Simulation summary

Compound & System & Theory & Remark & Result \\
\hline
initially bare Au(100), after adsorbing 8.9 Cl per nm² & 1.34 nm² cell & r²SCAN+rVV10 & a rebuilt layer, which a real surface needn't reach & initial-state mean Bader charge of the surface gold atoms that go on to bond 1 added Cl -0.05 e; ⟨q$_{Bader}$⟩ after modification, surface Au coordinated by 1 added Cl 0.18 e; mean interatomic distance, prior to modification, along the Au–Au back bonds that stay intact, for surface Au binding 1 added Cl 2.891 Å; mean interatomic distance along intact Au–Au back bonds in the modified surface, for surface Au binding 1 added Cl 2.903 Å \\
(10$\bar{1}$0)-oriented β-phase Si$_3$N$_4$, starting from a bare surface, with 9.1 adsorbed H per square nanometer & 1.32 nm² surface cell & r²SCAN+rVV10 & a rebuilt layer, which a real surface needn't reach & initial-state mean Bader charge of the surface nitrogen atoms that go on to bond 1 added H -2.28 e; ⟨q$_{Bader}$⟩ after modification, surface N coordinated by 1 added H -2.00 e; d$_{bb}$(N–Si), mean over intact back bonds, before modification, surface N bonded to 1 added H 1.614 Å; mean bond distance from surface N carrying 1 added H to its back-bonded Si neighbours, intact bonds, after modification 1.713 Å \\
reconstructed hydroxylated tetragonal SrTiO$_3$(001), SrO-terminated, with OH bridging two Sr and lattice OH, after adsorbing 0.8 HCl per nm² & 1.21 nm² surface cell & r²SCAN+rVV10 & a rebuilt layer, which a real surface needn't reach & initial-state mean Bader charge of the surface strontium atoms that go on to bond 1 added Cl 1.63 e; ⟨q$_{Bader}$⟩ after modification, surface Sr coordinated by 1 added Cl 1.63 e; d$_{bb}$(Sr–O), mean over intact back bonds, before modification, surface Sr bonded to 1 added Cl 2.606 Å; mean bond distance from surface Sr carrying 1 added Cl to its back-bonded O neighbours, intact bonds, after modification 2.629 Å \\